1. (0 0 1)-oriented PdAu2 surface (space group No. 63), 10.3-Å-thick slab: DFT-PBE average nearest-neighbor distance ⟨dNN⟩ 2.852 angstrom, z_max − z_min of the slab's atomic positions 8.199 angstrom, minimum distance between any two atoms 2.834 angstrom
2. RuTe2 (space group Pa-3), (001) surface, 12.8 Å film: DFT-PBEsol average nearest-neighbor distance ⟨dNN⟩ 2.591 angstrom, z_max − z_min of the slab's atomic positions 11.17 angstrom, minimum distance between any two atoms 2.524 angstrom
3. (11-20)-oriented Zn3SSe2 surface (space group No. 156), 4.0-Å-thick slab: DFT-PBE average nearest-neighbor distance ⟨dNN⟩ 2.337 angstrom, z_max − z_min of the slab's atomic positions 2.485 angstrom, minimum distance between any two atoms 2.268 angstrom
4. hcp Rh (space group P63/mmc), (0001) surface, 8.7 Å film: DFT-PBEsol average nearest-neighbor distance ⟨dNN⟩ 2.648 angstrom, z_max − z_min of the slab's atomic positions 6.440 angstrom, minimum distance between any two atoms 2.648 angstrom
5. (0 1 0)-oriented PdNiGeSi surface (space group No. 26), 11.9-Å-thick slab: DFT-PBEsol average nearest-neighbor distance ⟨dNN⟩ 2.348 angstrom, z_max − z_min of the slab's atomic positions 10.62 angstrom, minimum distance between any two atoms 2.280 angstrom
6. silver (Ag) (space group No. 225), (0 0 1) facet, 10.1-Å-thick slab: DFT-PBEsol average nearest-neighbor distance ⟨dNN⟩ 2.840 angstrom, z_max − z_min of the slab's atomic positions 8.036 angstrom, minimum distance between any two atoms 2.833 angstrom
7. gamma-gallium selenide (space group No. 160), nanosheet, 1 ML: PBE+D3(BJ) average nearest-neighbor distance ⟨dNN⟩ 2.463 angstrom, separation of the outermost nuclei along the surface normal 4.816 angstrom, cell parameter a 3.771 angstrom
8. (1 1 0)-oriented cubic cadmium sulfide surface (space group No. 216), 14.5-Å-thick slab: DFT-PBE average nearest-neighbor distance ⟨dNN⟩ 2.525 angstrom, z_max − z_min of the slab's atomic positions 12.85 angstrom, minimum distance between any two atoms 2.477 angstrom
9. Ga3P2As (space group P3m1), (11-20) surface, 5.8 Å film: DFT-PBEsol average nearest-neighbor distance ⟨dNN⟩ 2.355 angstrom, z_max − z_min of the slab's atomic positions 4.532 angstrom, minimum distance between any two atoms 2.318 angstrom
10. (1 0 0)-oriented HfNi2Si2 surface (space group No. 139), 3.7-Å-thick slab: DFT-PBEsol average nearest-neighbor distance ⟨dNN⟩ 2.317 angstrom, z_max − z_min of the slab's atomic positions 2.396 angstrom, minimum distance between any two atoms 2.224 angstrom
11. CoTe2, (010) film, about 9 Å thick, with S for the outermost Te: DFT-PBE average nearest-neighbor distance ⟨dNN⟩ 2.402 angstrom, separation of the outermost nuclei along the surface normal 7.345 angstrom, first-neighbor distance from a substitutional site to the film's host atoms 2.202 angstrom
12. PtNiGe2 (space group Pmn21), (100) surface, 5.4 Å film: DFT-PBEsol average nearest-neighbor distance ⟨dNN⟩ 2.371 angstrom, z_max − z_min of the slab's atomic positions 3.608 angstrom, minimum distance between any two atoms 2.297 angstrom
13. tungsten phosphide (WP) (space group No. 187), (11-20) facet, 6.4-Å-thick slab: DFT-PBEsol average nearest-neighbor distance ⟨dNN⟩ 2.404 angstrom, z_max − z_min of the slab's atomic positions 5.174 angstrom, minimum distance between any two atoms 2.362 angstrom
14. (1 1 0)-oriented ScAuGe surface (space group No. 216), 8.9-Å-thick slab: DFT-PBE average nearest-neighbor distance ⟨dNN⟩ 2.684 angstrom, z_max − z_min of the slab's atomic positions 6.989 angstrom, minimum distance between any two atoms 2.639 angstrom
15. (1 0 0)-oriented TiNiAl2 surface (space group No. 139), 6.5-Å-thick slab: DFT-PBE average nearest-neighbor distance ⟨dNN⟩ 2.583 angstrom, z_max − z_min of the slab's atomic positions 4.821 angstrom, minimum distance between any two atoms 2.468 angstrom
16. (11-20)-oriented Cd2SSe surface (space group No. 166), 7.8-Å-thick slab: DFT-PBEsol average nearest-neighbor distance ⟨dNN⟩ 2.574 angstrom, z_max − z_min of the slab's atomic positions 6.274 angstrom, minimum distance between any two atoms 2.542 angstrom
17. WMoTe4 (space group Pmn21), sheet, 2 layers: PBE+D3(BJ) average nearest-neighbor distance ⟨dNN⟩ 2.734 angstrom, separation of the outermost nuclei along the surface normal 10.95 angstrom, mean interlayer distance 6.804 angstrom
18. (1 1 1)-oriented fluorite-type cobalt disilicide surface, 9.2-Å-thick slab: DFT-PBEsol average nearest-neighbor distance ⟨dNN⟩ 2.287 angstrom, z_max − z_min of the slab's atomic positions 7.515 angstrom, minimum distance between any two atoms 2.267 angstrom
19. (1 0 0)-oriented KCo2SbAs surface (space group No. 107), 7.6-Å-thick slab: DFT-PBEsol average nearest-neighbor distance ⟨dNN⟩ 2.509 angstrom, z_max − z_min of the slab's atomic positions 6.212 angstrom, minimum distance between any two atoms 2.169 angstrom
20. Cr3Fe2 (space group C2/m), (100) surface, 11.4 Å film: DFT (LDA) average nearest-neighbor distance ⟨dNN⟩ 2.257 angstrom, z_max − z_min of the slab's atomic positions 9.808 angstrom, minimum distance between any two atoms 2.147 angstrom
21. (10-10)-oriented Li2MgAg4Zn surface (space group No. 166), 3.9-Å-thick slab: DFT-PBE average nearest-neighbor distance ⟨dNN⟩ 2.657 angstrom, z_max − z_min of the slab's atomic positions 3.506 angstrom, minimum distance between any two atoms 2.583 angstrom
22. NbMn, (010)-oriented slab, around 11 Å thick, {110} surface in the parent cubic setting, substitutional Fe on the outermost Mn sites: DFT-PBEsol average nearest-neighbor distance ⟨dNN⟩ 2.528 angstrom, separation of the outermost nuclei along the surface normal 9.124 angstrom, first-neighbor distance from a substitutional site to the film's host atoms 2.467 angstrom
23. (0 1 0)-oriented ZrTiSi4 surface (space group No. 38), 5.4-Å-thick slab: DFT-PBE average nearest-neighbor distance ⟨dNN⟩ 2.520 angstrom, z_max − z_min of the slab's atomic positions 3.939 angstrom, minimum distance between any two atoms 2.380 angstrom
24. titanium dioxide (TiO2), (001)-oriented slab, approx. thickness 14 Å, S instead of the outermost O: DFT-PBEsol average nearest-neighbor distance ⟨dNN⟩ 1.871 angstrom, separation of the outermost nuclei along the surface normal 13.73 angstrom, first-neighbor distance from a substitutional site to the film's host atoms 2.283 angstrom
25. gallium (Ga) (space group No. 166), (0001) facet, 6.1-Å-thick slab: DFT-r2SCAN average nearest-neighbor distance ⟨dNN⟩ 2.505 angstrom, z_max − z_min of the slab's atomic positions 2.740 angstrom, minimum distance between any two atoms 2.505 angstrom
26. (0 1 0)-oriented AuAg surface (space group No. 59), 6.1-Å-thick slab: DFT-PBEsol average nearest-neighbor distance ⟨dNN⟩ 2.838 angstrom, z_max − z_min of the slab's atomic positions 4.043 angstrom, minimum distance between any two atoms 2.830 angstrom
27. (1 0 0)-oriented B3As2Sb surface (space group No. 44), 3.5-Å-thick slab: DFT (LDA) average nearest-neighbor distance ⟨dNN⟩ 1.999 angstrom, z_max − z_min of the slab's atomic positions 2.436 angstrom, minimum distance between any two atoms 1.955 angstrom
28. (0 0 1)-oriented α-cristobalite silica surface, 10.7-Å-thick slab: DFT-PBE average nearest-neighbor distance ⟨dNN⟩ 1.611 angstrom, z_max − z_min of the slab's atomic positions 9.880 angstrom, minimum distance between any two atoms 1.533 angstrom
29. (1 1 0)-oriented HfMoN2O2 surface (space group No. 12), 3.7-Å-thick slab: DFT-r2SCAN average nearest-neighbor distance ⟨dNN⟩ 1.898 angstrom, z_max − z_min of the slab's atomic positions 2.979 angstrom, minimum distance between any two atoms 1.803 angstrom
30. ZrN (space group P63/mmc), (10-10) surface, 11.0 Å film: DFT-PBEsol average nearest-neighbor distance ⟨dNN⟩ 2.235 angstrom, z_max − z_min of the slab's atomic positions 9.610 angstrom, minimum distance between any two atoms 2.190 angstrom
31. (1 0 0)-oriented BaLi2GeS4 surface (space group No. 121), 10.0-Å-thick slab: DFT-r2SCAN average nearest-neighbor distance ⟨dNN⟩ 2.393 angstrom, z_max − z_min of the slab's atomic positions 9.359 angstrom, minimum distance between any two atoms 2.193 angstrom
32. (10-11)-oriented BaMg2Sb2 surface (space group No. 164), 14.9-Å-thick slab: DFT-PBE average nearest-neighbor distance ⟨dNN⟩ 2.971 angstrom, z_max − z_min of the slab's atomic positions 14.35 angstrom, minimum distance between any two atoms 2.735 angstrom